Simulation summary

Ba2BiTaO6 (space group Pmm2, no. 25) (biaxially strained by +4.5% in the (100) plane, cell otherwise fixed) was studied in GGA-PBE, where its average nearest-neighbor distance ⟨dNN⟩ equals 2.146 Å, its shortest Bi nearest-neighbour distance equals 2.183 Å and its distance from bismuth to the furthest atom in its first coordination sphere equals 2.585 Å.